Simulation summary

B2GP-PLYP-D3(BJ)//ωB97X-D3(BJ) predicts that gaseous GaH2(OSiMe3) (name: dihydrido(trimethylsiloxo)gallium) (remark: not checked against measurements) has a vertical ionization potential of 9.94 eV, an ionization energy (adiabatic) of 8.90 eV, an adiabatic electron affinity of 0.36 eV and a vertical electron detachment energy of the anion of 1.40 eV.

transition-state theory on HSE06-D3(BJ)//r2SCAN+rVV10 gives the reaction O-[C3H9Si]* + HfI4 → O-HfI3* + [C3H9Si]I at a full inhibitor layer of (dimethylamino)trimethylsilane (bound by SiMe3(NMe2) + H* → SiC3H9* + C2H7N; 2.5 per nm²), less one molecule per cell, on a-HfO2 with an OH site density of 6.7 sites/nm² (10 Pa gas pressure, 1.19 nm² cell) (remark: not checked against measurements; one patch of a glass that a learned potential made; with estimated vibrations) a log10 of the net rate per site in s⁻¹ at 150 °C, ignoring competing reactions of -5.7, a log10 of the net rate per site in s⁻¹ at 250 °C, ignoring competing reactions of -2.1 and a log10 of the net rate per site in s⁻¹ at 350 °C, ignoring competing reactions of 0.1.

r2SCAN + T-matrix and Boltzmann transport gives Er replacing Si in β-Si3N4 (charge -1, defect conc. 1E20 cm-3, w/o free-carrier scattering) (remark: this method missed its lab check on dopants that give free carriers; the defect's scattering is probably a little low; this method makes the pure crystal's conductivity far too high) a ⟨τ_ph-def⁻¹⟩ at 2 THz of 61 ns⁻¹, a ⟨τ_ph-def⁻¹⟩ at 3 THz of 550 ns⁻¹, a ⟨τ_ph-def⁻¹⟩ at 4 THz of 230 ns⁻¹, a ⟨τ_ph-def⁻¹⟩ at 6 THz of 180 ns⁻¹, a ⟨τ_ph-def⁻¹⟩ at 8 THz of 190 ns⁻¹ and a ⟨τ_ph-def⁻¹⟩ at 12 THz of 160 ns⁻¹.

ωB97M-V//ωB97X-D3(BJ) predicts that PH3 neutral loss (BCl3(PH3)⁻ → BCl3⁻, gas phase) (remark: not checked against measurements) has a reaction energy for dissociation at 0 K of 0.33 eV.

HSE06 on r2SCAN geometries gives a Ga atom (bonded to 4 O; 3.92 Å from the defect) at an O vacancy holding one H (charge -1; as H on metal; the missing O was bonded to 3 In and 1 Ga; nearest metals Ga at 2.0 Å, In at 2.3 Å, In at 2.3 Å, In at 2.8 Å and Zn at 3.5 Å) in amorphous 3:2:1 indium-gallium-zinc oxide (remark: such values missed their lab check; a learned potential made the glass; it may ionize in a larger cell; metals trap two of the electrons, and in HSE06 such forms are almost never as stable as charge +1; includes a lasting rearrangement of the glass) a gallium-71 quadrupolar coupling C_Q of 13.7 MHz.

r2SCAN+rVV10 predicts that polar o-Hf0.5Zr0.5O2 with 18.8% of the cations replaced by Ce (zero pressure, single Hf13Zr13Ce6O64 SQS realization, lowest switching path found with all atoms free to move independently, 32 f.u.) has a V_TS per cation of 34.93 Å³ and a calculated band gap (at the transition state) of 2.33 eV.

HSE06-D3(BJ)//r2SCAN+rVV10 predicts that the reaction MoO2Br2 → MoO2Br* + Br* (with one of the surface's OH pulled off it and onto the Mo) on Cu2O(100) with 5.6 bridging OH per nm² (a model of copper's native oxide) (1.43 nm² cell) (remark: r2SCAN+rVV10 missed its lab check on barriers; an electron probably moves on adsorption) has an E_TS − E_IS, with the adsorbed state as initial state (IS) of 0.47 eV.

LDA on rescaled PBEsol geometries predicts that the step along [010] on the Al-ended (100) surface of RuAl (space group Pm-3m) (unreconstructed, one layer high, from the vicinal (501) surface with terraces 14.9 Å wide, second lowest-energy edge termination in PBEsol at midway chemical potentials, whose least coordinated atom is Al with 8 neighbours, with 0.5 fewer Al atoms per period than the crystal and its terraces would have) (remark: the same calculation in r2SCAN+rVV10 missed its lab check) has a step-edge formation energy per repeat (Δμ at the centre of the window between the elemental limits) of 1182 meV, a formation energy per unit length of step edge (chemical potentials centered between the pure-element bounds) of 399.1 meV/Å, an E_step per period (Ru-rich, μ_Ru = μ of pure Ru) of 868 meV and an E_step per period (Al-rich, μ_Al = μ of pure Al) of 1496 meV.

transition-state theory on rev-vdW-DF2//r2SCAN+rVV10 predicts that the reaction HfCpCl3 → Hf(C5H5)Cl2* + Cl* (HfCpCl3 = trichloro(cyclopentadienyl)hafnium) at a full inhibitor layer of bis(dimethylamino)dimethylsilane (bound by SiMe2(NMe2)2 → SiC6H17N2* + ½ H2; 1.9 per nm²), less one molecule per cell, on clean Ru(0001) surface (10 Pa gas pressure, 1.57 nm² cell) (remark: not checked against measurements; the product can fall back, so it assumes a further step that takes 1 s; with estimated vibrations) has a log10 of the net rate per site in s⁻¹ at 150 °C, ignoring competing reactions of 1.2, a log10 of the net rate per site in s⁻¹ at 250 °C, ignoring competing reactions of 1.1 and a log10 of the net rate per site in s⁻¹ at 350 °C, ignoring competing reactions of 0.9.

hybrid DFT (HSE06) predicts that TiP (space group P6_3/mmc, No. 194) (cell and coordinates from the r²SCAN meta-GGA) has a ⟨v_F⟩ of 4.63 ×10⁵ m/s.

transition-state theory on r2SCAN+rVV10 predicts that WCl5 adsorbed on a full inhibitor layer of bis(dimethylamino)dimethylsilane (bound by SiMe2(NMe2)2 → SiC4H12N* + C2H6N*; 1.3 per nm²) on clean W(110) surface (10 Pa gas pressure, 1.48 nm² cell) (remark: not checked against measurements; it binds more strongly between the inhibitors; the adsorbed precursor is ionized, so this holds only at about one per cell; with estimated vibrations) has a log10 θ_eq of the intact molecule at 400 °C, neglecting reactions of -2.9.

DFT (PBEsol) gives perovskite-phase SrHfO3 with 1 magnesium and 2 niobium co-substituted for hafnium in every 8 formula units (stress-free P-1 structure, most stable ordering found, pseudocubic frame with a ≤ b ≤ c) (remark: the same calculation in r2SCAN+rVV10 missed its lab check) a soft-mode frequency ω_s in the a direction of 88 cm-1, a frequency of the b-polarised soft phonon of 80 cm-1, a soft phonon frequency for polarization along c of 153 cm-1, a soft-mode dielectric strength normalised to the sum over all polar phonons (E ∥ a) of 0.11, a soft-mode share of the b-axis lattice permittivity of 0.11 and a fractional soft-mode contribution to ε_ion along c of 0.26.

r2SCAN+rVV10 predicts that Ti replacing Sn in α-SnO (remark: the spin is unsure) has an unpaired-spin count for q = +1 of 1 and a Ti local moment for q = +1 (PAW sphere) of 0.69 μB.

HSE06-D3(BJ)//r2SCAN+rVV10 predicts that the ligand transfer F* + Hhfac → hfac* + HF, which hands hfac to a top Al atom (originally bonded to 6 F) on 6-fold site of α-AlF3(01-12) (1.92 nm^2 surface supercell) (remark: r2SCAN+rVV10 missed its lab check on barriers) has a forward activation barrier starting from the adsorbed reactant of 1.58 eV, a transition-state energy relative to the separated reactants of 0.00 eV and an energy barrier of the back reaction from the adsorbed products of 1.83 eV.

transition-state theory on ωB97M(2)//PBE0-D3(BJ) with Lindemann falloff gives the gas-phase reaction Zn(C2H5)F → ZnHF + C2H4 (remark: the same calculation in ωB97M-V missed its lab check on main-group rates) a log10 of the rate coefficient in s⁻¹ at 300 °C with N2 as bath gas at 100 Pa of -8.5.

rev-vdW-DF2 predicts that the reaction Al(C2H5)2* + TiF4* → Al(C2H5)2F* + TiF3* on Al-terminated Al3Ti(110) (remark: further bonds break past the saddle) has a titanium-fluorine distance in the activated complex (bond being broken) of 3.21 angstrom, an Al–F distance in the transition state, forming bond of 1.93 angstrom, an imaginary frequency of the transition state (magnitude, rigid slab) of 20 cm-1, a q_ads(TS), net Bader charge of -2.08 e and a ZPE difference between transition state and initial state of -0.03 eV.

B2GP-PLYP-D3(BJ)//ωB97X-D3(BJ) predicts that the gas-phase dissociative ionization e⁻ + CuCp(C2H4) → Cu(C2H4) + Cp⁺ + 2 e⁻ (remark: not checked against measurements) has a thermochemical threshold at 0 K of 12.21 eV.

DFT (PBEsol) gives Si_ad on Si-terminated LaSi2(101) (ThSi2 type) (bulk-truncated surface) (remark: the same calculation in r2SCAN missed its lab check on pure metals' adatoms; its lowest form is Si vacancy plus 2 × Si adatom; a lower path may exist; another, rearranged cut of this plane is lower; this ideal face wouldn't be stable in equilibrium) a barrier height for migration along the [010] direction of 0.77 eV, a migration energy barrier E_m along [010] with respect to the path's lowest metastable configuration of 0.70 eV, a migration energy E_m for motion across [010] of 1.75 eV and a diffusion barrier across [010] measured from the lowest-energy metastable state on the pathway of 1.69 eV.

DFT (r2SCAN) predicts that a Si dangling bond back-bonded to three C atoms near the interface of SiO2 on the polar (0001) and (000-1) faces of 4H-SiC (0.8 Å into the 4H-SiC from interface 1, the Si face, (0001), of 4H-SiC against SiO2, total charge 0, reaction: Si• + HF → Si-F + H) (remark: one path at one site in one model; the released atom ends up bonded, not free; more than one step, with one saddle converged; not checked against measurements) has a forward barrier height of 1.16 eV and an E_TS − E_FS of 2.94 eV.

DFT (r2SCAN) predicts that an O atom (bonded to 1 In and 3 Zn; 2.74 Å from the defect) at an O vacancy (charge 0; the missing O was bonded to 1 In, 1 Ga and 2 Zn; nearest metals Zn at 1.5 Å, Ga at 1.7 Å, In at 1.9 Å, Zn at 2.6 Å and Zn at 3.6 Å) in amorphous 2:1:2 indium-gallium-zinc oxide (remark: such values missed their lab check; a learned potential made the glass) has an electric quadrupole coupling constant C_Q of the O-17 nucleus of 2.20 MHz and a η_Q of 0.67.

PBE0-D3(BJ)//ωB97X-D3(BJ) predicts that the gas-phase ion-pair formation e⁻ + IrCp(C2Me2)(CO) → IrCp(C2Me2)⁻ + CO⁺ + e⁻ (C2Me2: 2-butyne) (remark: not checked against measurements) has a thermochemical threshold at 0 K of 15.32 eV.

ωB97M-V//ωB97X-D3(BJ) gives gaseous Pb(OH) (name: hydroxolead) (remark: not checked against measurements) a vertical ionization potential of 7.10 eV, an ionization energy (adiabatic) of 6.98 eV, an electron affinity at the fixed neutral geometry of 0.61 eV, an adiabatic electron affinity of 0.73 eV and a vertical electron detachment energy of the anion of 0.78 eV.

hybrid DFT (HSE06) gives a Hf0.5Zr0.5O2/SiO2 stack on a (001)-oriented silicon substrate, with SiO2 next to the silicon (interface 4, the lower (001) face of Si against SiO2) (remark: one small model of the interface; this method missed its lab check) a ΔE_v (Si VBM − a-SiO2 VBM) of 3.78 eV and a CBO, CBM of a-SiO2 minus CBM of Si of 2.57 eV.

HSE06 on r2SCAN geometries predicts that an In atom (bonded to 6 O; to 5 O without the defect; 3.93 Å from the defect) at interstitial H (charge -1; as H on metal; nearest metals In at 1.9 Å, Ga at 2.0 Å, Ga at 2.1 Å, Ga at 2.8 Å and Zn at 3.4 Å) in amorphous 4:2:3 indium-gallium-zinc oxide (remark: such values missed their lab check, which had only other elements; a learned potential made the glass; usually not the lowest form at this charge) has a ¹¹⁵In nuclear quadrupole coupling constant (C_Q) of 255 MHz.